Computed values

MgBePb₂P₂As₂ (P1, #1) by DFT-PBEsol => Hill shear modulus 26.11 GPa, E_Hill 67.78 GPa, maximum phonon frequency at Γ (simulation cell) 557.6 1/cm, Poisson's ratio (Voigt–Reuss–Hill average) 0.298, polycrystalline longitudinal elastic wave velocity vl 4.025 km/s, isotropic aggregate VS 2.159 km/s
In₃GaAs₃Sb (Pm, #6) by DFT-PBEsol => Hill shear modulus 26.07 GPa, E_Hill 67.27 GPa, Poisson's ratio (Voigt–Reuss–Hill average) 0.290, Vickers hardness (empirical model) 3.936 GPa, polycrystalline longitudinal elastic wave velocity vl 3.979 km/s, isotropic aggregate VS 2.163 km/s
ZrTi₂CuN (P4/mmm, #123) by PET-OMAD-S (machine-learned potential) => Hill shear modulus 76.15 GPa, E_Hill 196.9 GPa, single-crystal elastic constant C11 294.7 GPa, single-crystal elastic constant C12 110.3 GPa, single-crystal elastic constant C13 75.09 GPa, single-crystal elastic constant C33 314.0 GPa
RbNa₂TeH (P4/mmm, #123) by MACE-MPA-0 (machine-learned potential) => Hill shear modulus 11.85 GPa, E_Hill 30.53 GPa, single-crystal elastic constant C11 41.50 GPa, single-crystal elastic constant C12 30.11 GPa, single-crystal elastic constant C13 6.33 GPa, single-crystal elastic constant C33 49.43 GPa
ZnSnF₆ (Fm3̄m, #225) by PBEsol+D3(BJ)-ATM => Hill shear modulus 33.11 GPa, E_Hill 88.42 GPa, single-crystal elastic constant C11 191.0 GPa, single-crystal elastic constant C12 38.79 GPa, single-crystal elastic constant C44 17.49 GPa
Hg₄Se₂STe (Pm, #6) by Stillinger-Weber (force field) => Hill shear modulus 18.06 GPa, E_Hill 48.57 GPa, Poisson's ratio (Voigt–Reuss–Hill average) 0.344, polycrystalline longitudinal elastic wave velocity vl 3.060 km/s, isotropic aggregate VS 1.490 km/s, Debye temperature from elastic constants 163.0 K
CaZn₃W₄O₁₆ (P2, #3) by PET-OMAD-S+D3(BJ) (machine-learned potential) => Hill shear modulus 48.63 GPa, E_Hill 131.3 GPa, Poisson's ratio (Voigt–Reuss–Hill average) 0.350, polycrystalline longitudinal elastic wave velocity vl 5.276 km/s, isotropic aggregate VS 2.533 km/s, Debye temperature from elastic constants 378.9 K
Ba2SrCaCu (P4/mmm) by PET-OMat-S (machine-learned potential) => Hill shear modulus 8.09 GPa, E_Hill 20.18 GPa, single-crystal elastic constant C11 25.30 GPa, single-crystal elastic constant C12 2.95 GPa, single-crystal elastic constant C13 10.31 GPa, single-crystal elastic constant C33 22.92 GPa